DFT results

ωB97M-V/SMD//B3LYP-D4 with 12 explicit outer waters plus a DLPNO-CCSD(T) correction found without them gives the aqueous-phase deprotonation step [ReO₂(O₂)(OH)(H₂O)] → [ReO₃(O₂)]⁻ + H₂O + H⁺ (ligand, in any protonation state: peroxide) (remark: the same calculation in ωB97M-V/SMD missed its lab check; the method's mean absolute error on like measurements is 1.9 log units; a species may have a lower form; a species often fell apart among outer waters) a pKa at 25 °C of -3.4.
RPBE//r2SCAN+rVV10 gives the etch step (*O)2Si(CH3)2 + HF(g) + H2O(g) → (*O)2SiF(CH3) + CH4(g) + H2O(g) (HF replacing CH3, with H2O as the proton's relay) on amorphous SiO₂ functionalized with Si-CH₃ at 4.1 groups per nm² (Si site with initial bond lengths Si-O 1.64, 1.65 Å and Si-C 1.84, 1.85 Å, breaking the 1.85 Å bond, 1.45 nm² cell) (remark: not checked against measurements; a better way to the gas may need less; may include the release of crowding strain; one patch of a glass that a learned potential made; one site of one small amorphous model) a desorption energy of both gaseous products of -0.17 eV.
DFT-PBEsol predicts that ε-tantalum nitride [P-62m] (after r2SCAN structural relaxation) has a ballistic conductance per area (across the (0001) plane) of 0.188 ×10¹⁵ S/m², a ballistic conductance per area (across the (10-10) plane) of 0.205 ×10¹⁵ S/m², a ballistic conductance per area (across the (11-20) plane) of 0.216 ×10¹⁵ S/m² and a ballistic conductance per area (across the (10-11) plane) of 0.214 ×10¹⁵ S/m².
RPBE//rev-vdW-DF2 gives SiBr₃Cl* dissociation to SiBr₃* + Cl* over Si-terminated TiSi(210) (lattice constants b < c < a) (remark: the path may rise further; only an estimate, as no saddle converged; the reactant is unbound in this method, so this means little) an activation barrier from the adsorbed reactant of 0.32 eV.
TASK on r2SCAN+rVV10 geometries predicts that 2H-MoS₂:P (P63/mmc, 6.25% S-site substitution, [P] = 2.3×10²¹ cm⁻³) (non-SOC calculation, bulk layered phase, ordered array of charge-neutral dopants, undoped lattice constants from r2SCAN+rVV10) (remark: not checked against measurements) has a shift on doping of the lowest level into which the valence band edge splits of -0.640 eV, a spectral weight of the lowest level into which the valence band edge splits of 14 %, a shift on doping of the second-lowest level into which the valence band edge splits of 0.333 eV and a spectral weight of the second-lowest level into which the valence band edge splits of 81 %.
HSE06 on r2SCAN geometries gives an O atom (bonded to 2 In and 2 Ga; to 1 In, 2 Ga and 1 Zn without the defect; 2.03 Å from the defect) at an O vacancy (charge +2; the missing O was bonded to 3 In; nearest metals In at 2.2 Å, In at 2.3 Å, In at 2.4 Å, Zn at 2.8 Å and Ga at 3.4 Å) in a-InGaZnO₄ obtained at a quenching rate of 3 K ps⁻¹ (remark: such values missed their lab check; a learned potential made the glass; includes a lasting rearrangement of the glass) a quadrupole coupling C_Q of ¹⁷O of 3.15 MHz.
harmonic transition-state theory on RPBE//rev-vdW-DF2 gives the reaction AlH3(N(CH3)3)* → AlH2(N(CH3)3)* + H* on Ru(0001) precovered with 13.8 Al per nm² (slab cell with a surface area of 1.02 nm²) (remark: an adsorbed state may be short-lived; the surface itself rearranges; no saddle, as the path falls straight to the products; may be too fast, as any rise to the separated fragments isn't counted; further bonds break past the saddle) a log10 of the forward rate constant in s⁻¹ (200 °C) of 12.1, a log10 of the forward rate constant in s⁻¹ (300 °C) of 12.3 and a log10 of the forward rate constant in s⁻¹ (400 °C) of 12.4.
PBE0-D3(BJ)//ωB97X-D3(BJ) gives Ir(CO)₂⁺ formation from gas-phase IrH(CO)₂ (e⁻ + IrH(CO)₂ → Ir(CO)₂⁺ + H + 2e⁻) (remark: not checked against measurements; a ground state's spin is unsure) a thermochemical threshold energy at 0 K of 11.21 eV.
CCSD(T)//ωB97X-D3(BJ) gives the vapor-phase conversion of BCl₃ and SiH₃N(CH₃)₂ into BCl₂N(CH₃)₂ and SiH₃Cl by exchange of ligands (remark: not checked against measurements) an activation enthalpy at 298 K (from separated reactants, singlet path) of -26.0 kJ/mol.
ωB97M(2)//PBE0-D3(BJ) gives the gas-phase reaction ZrEt(NMe2)3 → Zr(NMe2)3 + Et (remark: not checked against measurements) a bond dissociation enthalpy at 298 K of 286.6 kJ/mol.
LAK + Boltzmann transport with a constant relaxation time gives TiPtSi [Pnma] (r2SCAN cell and atomic positions, with c > a > b) (remark: the same calculation in r2SCAN missed its lab check on Hall coefficients for a constant mean free path; a component's sign depends on the scattering that is assumed) an ordinary weak-field Hall coefficient at 295 K (negative if electron-like) (field along a) of -32.4 ×10⁻¹⁰ m³/C, an ordinary weak-field Hall coefficient at 295 K (negative if electron-like) (field along b) of 50.8 ×10⁻¹⁰ m³/C, an ordinary weak-field Hall coefficient at 295 K (negative if electron-like) (field along c) of -0.360 ×10⁻¹⁰ m³/C and an ordinary weak-field Hall coefficient at 295 K (negative if electron-like) (averaged over directions) of 6.02 ×10⁻¹⁰ m³/C.
r2SCAN-D4//PBE0-D3(BJ) predicts that the gas-phase reaction Mn(EtCp)2 + HF → Mn(EtCp)F + EtCpH (remark: not checked against measurements; the functionals disagree widely; a ground state's spin is unsure) has a reaction enthalpy at 298 K of 5.5 kJ/mol.
r2SCAN+rVV10 with HSE06 band edges predicts that Wᵢ in In₄AsP₃ [P-43m] (alloy with ordered site occupancies) (remark: a lower state may be missing; spin-orbit coupling matters here, and is left out; less sure for a partly filled d or f shell; a charge may not be stable) has a transition level above valence band (+3/+2) of 0.35 eV and a transition level below conduction band (+3/+2) of 0.79 eV.
transition-state theory on RPBE//r2SCAN+rVV10 gives the etch step (*Ge)2(*GeH)GeH + H2(g) → (*Ge)(*GeH)GeH2 + *GeH (H2 breaking the Ge-Ge back bond) on (2×1) Ge(100) with one hydrogen atom chemisorbed on each atom of the surface dimers (A_cell = 1.28 nm²) (remark: r2SCAN+rVV10 missed its lab check on barriers) a log10 of the rate of crossing the barrier in s⁻¹ (from the gas at 1 Torr, per free site, 25 °C) of -34.5, a log10 of the rate of crossing the barrier in s⁻¹ (from the gas at 1 Torr, per free site, 250 °C) of -17.4 and a log10 of the rate of crossing the barrier in s⁻¹ (from the gas at 1 Torr, per free site, 600 °C) of -8.2.
ωB97M-V//ωB97X-D3(BJ) predicts that gaseous SiMe2(NC4H8) (name: dimethyl(pyrrolidino)silicon) has a Si 3p share of the orbital emptied by vertical ionization of 48 %, a N 2p share of the orbital emptied by vertical ionization of 17 %, a Si 3s share of the orbital emptied by vertical ionization of 13 %, a H 1s share of the orbital emptied by vertical ionization of 9 %, a C 2p share of the orbital emptied by vertical ionization of 6 % and a share of the orbital emptied by vertical ionization that lies outside the free atoms' occupied shells of 5 %.
optB88-vdW//rev-vdW-DF2 gives dissociation of adsorbed CH₃CCH into CH₃CC* and H* on Al-terminated RuAl(100) (remark: not checked against measurements; the program warned about an electronic state) a reaction energy (each species adsorbed separately) of 0.46 eV.
DFT (r2SCAN) gives a Zn atom (bonded to 4 O; 3.43 Å from the defect) at interstitial H (charge +1; as a hydroxyl; nearest metals Zn at 2.6 Å, In at 2.7 Å, In at 2.7 Å, In at 2.9 Å and Zn at 2.9 Å) in a-InGaZnO (In:Ga:Zn = 5:1:6) (remark: not checked against measurements; a learned potential made the glass; without the cell's charged background, about 0.2 eV higher per unit of positive charge; with the core hole its sign may differ) an initial-state Zn 1s binding-energy shift (relative to its element's mean in the defect-free film) of -0.31 eV and an initial-state Zn 1s binding-energy shift (relative to the same atom without the defect) of 0.01 eV.
r2SCAN+rVV10 predicts that a P4mm BaTiO₃(001) slab between two RuO₂-terminated SrRuO₃(001) electrodes held at the same potential (25 cation planes thick, ending in BaO, cubic perovskite SrRuO3 strained to fit the film, abrupt single-domain model, planes counted from the interface that the polarization points away from) (remark: not checked against measurements) has a density of states at the Fermi level in cation plane 13 of 1.3e-09 per eV per cation, a density of states at the Fermi level in cation plane 14 of 9.7e-08 per eV per cation, a density of states at the Fermi level in cation plane 15 of 8.1e-09 per eV per cation, a density of states at the Fermi level in cation plane 16 of 1.4e-06 per eV per cation, a density of states at the Fermi level in cation plane 17 of 1e-07 per eV per cation and a density of states at the Fermi level in cation plane 18 of 1.9e-05 per eV per cation.
ωB97M-V/SMD//B3LYP-D4 gives the splitting of the Si–O linkage of SiF₃-OSi(NH₂)₃ (a molecular model of silicon oxynitride) by HF acting with the H₃O⁺ cation in aqueous media (explicit solvation by 3 extra waters, 1 molar etchant in preassociated form, associative channel) (remark: this method missed its lab check) a gas-phase electronic part of the Gibbs energy barrier at 25 °C of 18.7 kJ/mol, a continuum solvation part of the Gibbs energy barrier at 25 °C of 27.9 kJ/mol, a zero-point part of the Gibbs energy barrier at 25 °C of -8.0 kJ/mol, a thermal enthalpy part of the Gibbs energy barrier at 25 °C of -3.5 kJ/mol and an entropic (-TΔS) part of the Gibbs energy barrier at 25 °C of 7.5 kJ/mol.
r2SCAN+rVV10 gives a shorted capacitor of wurtzite AlN (0001) between SrO-ended SrIrO3(001) electrodes (8 cation planes thick, cubic perovskite SrIrO3 strained to fit the film, abrupt single-domain model, planes counted from the interface that the polarization points away from) (remark: not checked against measurements; an electrode reconstructed) a mean cation Bader charge in cation plane 1 of 2.38 e, a mean cation Bader charge in cation plane 2 of 2.40 e, a mean cation Bader charge in cation plane 3 of 2.40 e, a mean cation Bader charge in cation plane 4 of 2.40 e, a mean cation Bader charge in cation plane 5 of 2.40 e and a mean cation Bader charge in cation plane 6 of 2.40 e.
TASK predicts that an O vacancy with 2 N in place of 2 O beside it near the interface of amorphous HfO2 on amorphous InGaZn4O7 (0.6 Å into the amorphous InGaZn4O7 from interface 1) (remark: one site in one model; one charge is only metastable; the glass itself may hold the carrier; the defect moves or rebonds away from this site; includes a wider rearrangement of the stack; the same calculation in HSE06 missed its lab check) has a transition level above valence band of amorphous InGaZn4O7 (+4/+2) of -0.04 eV.
r2SCAN+rVV10 predicts that the reaction Ga(acac)* + F* + Sn(acac)2(g) → Ga(acac)2* + SnF(acac)(g) at a top Ga atom (originally bonded to 3 F and 2 O) on fluorinated β-Ga₂O₃(010) with 11.6 F/nm² (1.37 nm² slab cell) (remark: not checked against measurements; a state may be metastable; the surface is metastable, as it has a lower form) has a reaction energy of the ligand's uptake of -0.48 eV.
HSE06 on r2SCAN+rVV10 geometries predicts that a free-standing (100) film of 3 cation layers cut from monoclinic (P21/c) Hf0.5Zr0.5O2 (Hf and Zr in alternate planes, bare) (remark: this method missed its lab check; it may have no barrier to the lower form; only metastable; the k-mesh can miss a band edge) has an ionisation energy (from the bulk band edge, face with the higher vacuum level) of 8.74 eV and an ionisation energy (from the bulk band edge, face with the lower vacuum level) of 7.52 eV.
DFT (r2SCAN) predicts that silicon dangling bond with two N neighbors and one O neighbor, near the interface between Si(001) and Si₂N₂O (3.5 Å into the amorphous Si2N2O from interface 1, total charge 0, reaction: Si• + HF → Si-F + H) (remark: one path at one site in one model; the released atom ends up bonded, not free; an end point may not be fully relaxed; not checked against measurements) has an energy of the initial state relative to the neutral dangling bond alone and HF in the gas of -0.10 eV, an energy of the transition state relative to the neutral dangling bond alone and HF in the gas of 0.79 eV, an energy of the final state relative to the neutral dangling bond alone and HF in the gas of -0.75 eV and a reaction energy from separated reactants to separated products of -0.74 eV.
HSE06-D3(BJ)//r2SCAN+rVV10 gives the reaction CH3* + H* → CH2* + H2(g) (elimination from an adsorbed fragment; the group's H leaves with the other site's H) at two bonded surface atoms (Ga-CH3 and N-H) on otherwise clean GaN(10-10) (1.32 nm² cell) (remark: not checked against measurements) a reaction energy (to the separated products, at the best site found) of 2.75 eV.
ωB97M-V//ωB97X-D3(BJ) gives the gas-phase dissociative ionization e⁻ + CFClBrI → CClBrI⁺ + F + 2 e⁻ a thermochemical threshold energy at 0 K of 12.17 eV.
LAK on r2SCAN geometries gives an In atom (bonded to 5 O; 2.50 Å from the defect) at interstitial H (charge -1; as a hydroxyl; nearest metals Zn at 2.4 Å, In at 2.5 Å, In at 2.5 Å, In at 2.6 Å and In at 2.9 Å) in amorphous In-Ga-Zn oxide (In:Ga:Zn = 2:3:1) (remark: such values missed their lab check, which had only other elements; a learned potential made the glass; metals trap two of the electrons, and in HSE06 such forms are almost never as stable as charge +1; includes a lasting rearrangement of the glass) a quadrupole coupling C_Q of ¹¹⁵In of 117 MHz.
transition-state theory on ωB97M-V//r2SCAN+rVV10 gives the reaction O-H* + hexyne → O-(hexyne·H)* (hexyne = 3-hexyne) on β-Si3N4(0001) with 6.0 OH and 6.0 NH per nm² (1.50 nm² cell, gas at 10 Pa) (remark: r2SCAN+rVV10 missed its lab check on sticking probabilities; the slab has a lower form) a log10 of the net rate per site in s⁻¹, ignoring competing reactions (150 °C) of -16.6, a log10 of the net rate per site in s⁻¹, ignoring competing reactions (250 °C) of -13.4, a log10 of the net rate per site in s⁻¹, ignoring competing reactions (350 °C) of -11.3 and a log10 of the net rate per site in s⁻¹, ignoring competing reactions (450 °C) of -9.7.
DFT (LDA) predicts that wurtzite-structure GaN containing 8.33 at.% magnesium and 8.33 at.% titanium relative to total cations ((0001)-oriented film at 0% biaxial strain, single Ga₄₀Mg₄Ti₄N₄₈ special quasirandom structure) (remark: not checked against measurements) has a static permittivity perpendicular to c (at fixed strain) of 10.49 and a static permittivity along c (at fixed strain) of 12.24.
rev-vdW-DF2 on r2SCAN+rVV10 geometries predicts that one H2O molecule in phosphosilicate glass with one P to eight Si (modelled as Si32P4O74) (remark: not checked against measurements; the glass is a bond-switching model) has a solution energy at the lowest site (from the free gas, negative if bound, median over 5 cells) of -0.50 eV.
scalar-relativistic LDA gives an isolated pair of neutral As and Cs atoms (lowest electronic state found, relative to the separate atoms) (remark: not checked against measurements) an interaction energy (0.7 Å apart) of 874.5 eV, an interaction energy (0.8 Å apart) of 529.9 eV, an interaction energy (0.9 Å apart) of 329.5 eV, an interaction energy (1 Å apart) of 213.3 eV, an interaction energy (1.1 Å apart) of 142.5 eV and an interaction energy (1.2 Å apart) of 96.66 eV.
r2SCAN+rVV10//rev-vdW-DF2 gives CH₂OH* dissociation to CHOH* + H* on Si-terminated PtSi(011) (cell axes ordered b < a < c) (remark: not checked against measurements) a reaction energy (each species adsorbed separately) of 0.31 eV.